Simulation summary

## AlN:Gd (8.33 cat%), layered hexagonal structure with the layers fixed flat, film constrained in plane to the (0001) net of the wurtzite phase, equibiaxial strain -2%, alloy modeled by one Al44Gd4N48 SQS
r2SCAN+rVV10 results
volume per cation site: 19.79 Å³
lattice constant ratio (c/a): 1.526
mean in-plane stress (tensile positive): -42.4 GPa

## amorphous mixed oxide of indium, gallium and zinc in the atomic proportions 1:3:6, O atom (bonded to 3 Zn; 3.76 Å from the defect) at interstitial H (charge -1; as H on metal; nearest metals Ga at 1.6 Å, Zn at 2.1 Å, In at 2.7 Å, Zn at 3.2 Å and Ga at 3.3 Å)
LAK on r2SCAN geometries results
remark: such values missed their lab check; a learned potential made the glass; usually not the lowest form at this charge; includes a lasting rearrangement of the glass
¹⁷O quadrupole coupling constant (C_Q): 2.88 MHz

## gas-phase reaction Cu(guan)2 → Cu(guan) + guan, guan: N,N'-diisopropyl-2-dimethylamidoguanidinato
a collision-limit estimate on r2SCAN-D4//PBE0-D3(BJ) results
remark: not checked against measurements
maximum possible log10 k∞ at 200 °C, k∞ in s⁻¹: -12.4
maximum possible log10 k∞ at 300 °C, k∞ in s⁻¹: -6.5
maximum possible log10 k∞ at 400 °C, k∞ in s⁻¹: -2.4

## Laves phase Mg2Cu3Si
PBEsol + Boltzmann transport results
remark: the same calculation in r2SCAN missed its lab check
a-axis phonon-limited resistivity at 295 K: 9.81 μΩ cm
c-axis phonon-limited resistivity at 295 K: 4.24 μΩ cm
ρ_ph,avg at 295 K (average over directions): 6.83 μΩ cm

## gaseous BMe2(OCH2CF3), name: dimethyl(2,2,2-trifluoroethoxy)borane
B2GP-PLYP-D3(BJ)//ωB97X-D3(BJ) results
remark: not checked against measurements
vertical ionization potential: 10.84 eV
first adiabatic ionization energy: 9.91 eV

## amorphous ternary oxide containing indium and gallium in a mole ratio of 1 to 5, In atom (neighbours O at 2.06, 2.08, 2.10 and 2.27 Å; nearest metal Ga at 3.02 Å; 1.94 Å from the defect) at an O vacancy (charge +1; the missing O was bonded to 1 In and 2 Ga; nearest metals Ga at 1.7 Å, In at 1.9 Å, Ga at 2.3 Å, Ga at 3.2 Å and Ga at 3.4 Å)
LAK on r2SCAN geometries results
remark: a learned potential made the glass; this form is never the stable one in HSE06
l = 0 component of the spin population in the atom's PAW augmentation sphere: 0.038 electrons
p spin population ρ_p inside the atom's PAW sphere: 0.037 electrons
net spin of d character in the atom's projector augmented-wave sphere: 0.017 electrons

## centrosymmetric orthorhombic (Pbcn) HfO2 with Y dopants on 3.12% and Ta dopants on 3.12% of the metal sites, unstressed, disorder represented by a single Hf30YTaO64 quasirandom cell
r2SCAN+rVV10 results
mean q_B(Y): 2.27 e
mean q_B(Hf): 2.74 e
mean q_B(Ta): 3.05 e
mean q_B(O): -1.37 e

## C (Fd-3m), As on C's site next to N on C's site, charge 0, Cs symmetry, local vibrational mode: the only one found about its light atoms
r2SCAN results
remark: further local modes may be missing
mode frequency (harmonic): 1469 1/cm
harmonic vibrational frequency with the defect's ¹⁴N replaced by ¹⁵N: 1445 1/cm

## gaseous AuMe(PF3), name: methyl(trifluorophosphine)gold
ωB97M-V//ωB97X-D3(BJ) results
C 2p character of the vertically ionized orbital: 54 %
Au 6s character of the vertically ionized orbital: 26 %
Au 5d character of the vertically ionized orbital: 9 %
root-mean-square orbital radius r_rms of the electron removed by vertical ionization: 1.6 angstrom

## ZnO (zinc oxide), Ni on the Zn site (Ni_Zn), charge +1, spin 3/2, about C3v symmetry, nucleus: Zn with 4 O at 1.95 to 2.04 Å, 3.22 Å from the atom with the most spin, mean of 3 alike
r2SCAN on HSE06 geometries results
⁶⁷Zn quadrupolar coupling constant C_Q: 13.5 MHz
Voronoi spin population of the atom: 0.005 electrons

## amorphous InGaZnO4 with an OH coverage of 6.9 nm⁻², etch step *Ga + *OH + HF(g) + NH3(g) → *Ga-F + H2O(g) + NH3(g) (HF turning OH into H2O, with NH3 as the proton's relay, with its F going to Ga), in-plane supercell area: 1.16 nm2
rev-vdW-DF2//r2SCAN+rVV10 results
remark: not checked against measurements; one patch of a glass that a learned potential made; the product is barely a minimum; the surface is metastable, as it has a lower form
energy of reaction from the isolated reactants to the adsorbed products, without desorption: -1.56 eV
total desorption energy of both gaseous products: 1.20 eV

## Si (silicon), Mo on a lattice site (Mo_Si), charge -1, spin 1/2, about D2d symmetry, nucleus: Si with 3 Si at 2.35 to 2.36 Å and 1 Mo at 2.41 Å, 2.41 Å from the atom with the most spin, mean of 4 alike
r2SCAN on HSE06 geometries results
Voronoi spin population of the atom: 0.002 electrons

## (010)-oriented monoclinic HfO2 between (110)-oriented tungsten electrodes with an additional 5.6 oxygen atoms per square nanometre, O atom (bonded to 1 Al at 1.89 Å, 1 W at 2.01 Å and 1 Hf at 2.09 Å; bonded to the added Al; 2.0 Å into the monoclinic HfO2(010) from the electrode's outer plane) at Al on Hf's site (3.0 Å into the monoclinic HfO2(010) from the electrode's outer plane) in a stack
PBEsol ΔSCF on r2SCAN geometries results
remark: atoms' shifts narrowly missed their lab check; one small model of the interface; the shift's zero is unsure by a few tenths of an eV
O 1s binding energy shift referenced to the average in defect-free monoclinic HfO2(010) at 3–5.5 Å from the metal: -0.83 eV
initial-state contribution to the O 1s core-level shift relative to the average line 3 to 5.5 Å from the metal in defect-free monoclinic HfO2(010): -0.49 eV
screening part of the O 1s XPS chemical shift, measured from the mean line position 3–5.5 Å away from the metal in (010)-oriented monoclinic HfO2 with the defect absent: -0.34 eV

## amorphous mixed oxide of indium, gallium and zinc in the atomic proportions 5:1:3, Zn atom (bonded to 4 O and 1 H; to 5 O without the defect; 1.90 Å from the defect) at an O vacancy holding one H (charge -1; as H on metal; the missing O was bonded to 3 In and 1 Zn; nearest metals In at 1.7 Å, Zn at 2.1 Å, In at 2.5 Å, In at 2.6 Å and In at 3.4 Å)
r2SCAN results
remark: not checked against measurements; a learned potential made the glass; it may ionize in a larger cell; metals trap two of the electrons, and in HSE06 such forms are almost never as stable as charge +1; without the cell's charged background, about 0.2 eV higher per unit of positive charge; with the core hole its sign may differ
initial-state contribution to the Zn 1s binding energy shift from the average over Zn atoms in the defect-free film: -0.11 eV
Zn 1s binding energy shift in the initial-state approximation, relative to the same atom without the defect: 0.00 eV

## CH2ICHO adsorbed on Ru(0001)
rev-vdW-DF2 results
remark: this method missed its lab check on binding energies; some starts fell apart, so it may be short-lived
harmonic Gibbs free energy of adsorption at 10 Pa and 200 °C: -0.74 eV
harmonic Gibbs free energy of adsorption at 10 Pa and 300 °C: -0.45 eV
harmonic Gibbs free energy of adsorption at 10 Pa and 400 °C: -0.17 eV

## reaction CuCl* → Cu* + Cl* on Al-terminated θ-CuAl2(001) precovered with 6.8 CH3 per nm², periodic surface cell of 1.46 square nanometres
harmonic transition-state theory on optB88-vdW//rev-vdW-DF2 results
remark: the same calculation in rev-vdW-DF2 missed its lab check on clean surfaces' barriers; the surface itself rearranges; the layer rearranges into a higher form than its reference, and a lower one may exist; an adsorbed state may be short-lived; the saddle has no imaginary mode on a rigid slab
log10 of the forward rate constant in s⁻¹ at 200 °C: 6.5
log10 of the forward rate constant in s⁻¹ at 300 °C: 7.4
log10 of the forward rate constant in s⁻¹ at 400 °C: 8.1